First-principles data

According to HSE06 + transition-state theory with r²SCAN prefactors, interstitial hydrogen in low-density amorphous InGaZnO₄ (5.53 g/cm³) (168-atom sample no. 6) (remark: a learned potential made the glass; the activation energy is too high, to judge by measurements) has a base-10 logarithm of the defect diffusivity in cm²/s at 100 °C, Fermi energy at the conduction band edge, with trapping at charge -1 of -19.9, a base-10 logarithm of the defect diffusivity in cm²/s at 200 °C, Fermi energy at the conduction band edge, with trapping at charge -1 of -16.3, a base-10 logarithm of the defect diffusivity in cm²/s at 300 °C, Fermi energy at the conduction band edge, with trapping at charge -1 of -14.0 and a base-10 logarithm of the defect diffusivity in cm²/s at 400 °C, Fermi energy at the conduction band edge, with trapping at charge -1 of -12.4.
At the HSE06 + transition-state theory with r²SCAN prefactors level, vacant O site in amorphous In–Ga oxide (In:Ga = 3:1) (180-atom sample no. 4) (remark: a learned potential made the glass; not checked against measurements; the highest saddle's energy is only estimated; corrected for the glass's own relaxation; a lower path may be missing) shows a log10 of the defect diffusion coefficient in cm²/s for charge state +2 at 100 °C of -16.9, a log10 of the defect diffusion coefficient in cm²/s for charge state +2 at 200 °C of -13.7, a log10 of the defect diffusion coefficient in cm²/s for charge state +2 at 300 °C of -11.7 and a log10 of the defect diffusion coefficient in cm²/s for charge state +2 at 400 °C of -10.3.
At the HISS + transition-state theory with r²SCAN prefactors level, vacant O site in amorphous In–Ga oxide (In:Ga = 1:2) (mean over samples) (remark: a learned potential made the glass; not checked against measurements) shows a log10 of the defect diffusion coefficient in cm²/s for charge state +2 at 100 °C of -24.4, a log10 of the defect diffusion coefficient in cm²/s for charge state +2 at 200 °C of -19.4, a log10 of the defect diffusion coefficient in cm²/s for charge state +2 at 300 °C of -16.1 and a log10 of the defect diffusion coefficient in cm²/s for charge state +2 at 400 °C of -13.8.